{"formula": "a-(SiO₂)₀.₆₇₄(Al₂O₃)₀.₁₁₆(MgO)₀.₁₆₃(B₂O₃)₀.₀₄₇", "xc": "r²SCAN+rVV10", "remark": "a learned potential made the glass", "mass density ρm [g/cm³]": 2.534, "Young's modulus E [GPa]": 77.9, "average number of nearest neighbors per cation": 4.06, "mean bond length ⟨d⟩ [angstrom]": 1.707, "energy of formation [eV atom⁻¹]": -2.98}
{"formula": "a-C₉₀B₅Si₅ (3.424 g/cc)", "xc": "r²SCAN+rVV10", "remark": "a learned potential made the glass", "Young's modulus E [GPa]": 794, "average coordination number": 3.97, "mean bond length ⟨d⟩ [angstrom]": 1.574, "energy of formation [eV atom⁻¹]": 0.598, "pressure (p) [GPa]": 24}
{"formula": "amorphous H46B40N14 at 1.917 g/cm³", "xc": "DFT-r2SCAN", "remark": "a learned potential made the glass", "εs": 6.00}
{"formula": "a-Ge₂₄Sb₂₀Te₃₀Se₂₆ (at.%)", "xc": "r²SCAN with HSE06's shift", "remark": "a learned potential made the glass; this method failed a lab check: Tauc gap, between like materials", "computed Tauc gap [eV]": 0.870}
{"formula": "a-(ZnO)₀.₇₉(HfO₂)₀.₂₁", "xc": "DFT-r2SCAN", "remark": "a learned potential made the glass", "εs": 14.8}
{"formula": "a-(SiO₂)₀.₈₈₃(Al₂O₃)₀.₀₇₃(Y₂O₃)₀.₀₄₅", "xc": "r²SCAN with HSE06's shift", "remark": "a learned potential made the glass", "computed Tauc gap [eV]": 6.57, "refractive index at a wavelength of 633 nm": 1.525}
{"formula": "amorphous Si67La19Al14 oxynitride with 60% N", "xc": "r²SCAN+rVV10", "remark": "a learned potential made the glass", "mass density ρm [g/cm³]": 3.818, "Young's modulus E [GPa]": 148, "average number of nearest neighbors per cation": 4.62, "mean bond length ⟨d⟩ [angstrom]": 1.994, "energy of formation [eV atom⁻¹]": -1.99}
{"formula": "a-Ge₂₃Sb₂₁Te₂₆S₃₀ (at.%)", "xc": "DFT-r2SCAN", "remark": "a learned potential made the glass", "εs": 25.0}